RPBE on r2SCAN geometries run on dipalladium silicide (Pd2Si) [#189], solute Ge atoms, chemical-potential range limited by precipitation of the pure elements or by vacancies forming spontaneously, without other compounds as competing phases (remark: not checked against measurements) finished: activation energy for interstitial diffusion at equilibrium under Pd-rich conditions, referenced to the most stable site = 4.75 eV, activation energy for interstitial diffusion at equilibrium under Si-rich conditions, referenced to the most stable site = 2.89 eV
r2SCAN run on Ta transport along the coincidence interface of Cu(111) with β-Si3N4(0001), 9:1 supercell match, relative rotation 0°, with the strain (-0.3% and -0.3%) applied to Si3N4 (remark: this method missed its lab check; an idealized interface) finished: activation enthalpy of diffusion in the [-101] direction, including any defect formation enthalpy = 1.36 eV, activation enthalpy of diffusion in the [1-21] direction, including any defect formation enthalpy = 1.36 eV, activation energy difference relative to bulk diffusion, along the easiest direction = -0.52 eV, Qgb,min − Q_bulk + E_seg = -1.20 eV
RPBE ΔSCF on r2SCAN+rVV10 geometries run on clean (110) surface of molybdenum, Cl atom (in Cl3OW; bonded to W, and to 3 Mo of the surface) of reacted WOCl4 (split into Cl3OW (on Mo) and Cl (on Mo)), surface coverage 0.89 nm⁻² (remark: not checked against measurements; other products may be lower) finished: ΔBE(Cl 2p3/2) vs. Cl bonded to W in WOCl4(g) (adsorbate-free surface work function Φ added) = -1.81 eV
HSE06 on r2SCAN geometries run on amorphous Ga-Zn oxide (Ga:Zn = 5:1), O atom (bonded to 2 Ga and 1 Zn; 2.76 Å from the defect) at an O vacancy with one H 2.0 Å away (charge -1; as H on metal; the missing O was bonded to 3 Ga; the metals nearest to the vacant site are Ga at 1.2 Å, Ga at 1.5 Å, Ga at 2.9 Å, Ga at 3.3 Å and Ga at 3.5 Å) (remark: such values missed their lab check; a learned potential made the glass; metals trap two of the electrons; includes a lasting rearrangement of the glass) finished: ¹⁷O NMR quadrupolar coupling parameter C_Q = -5.83 MHz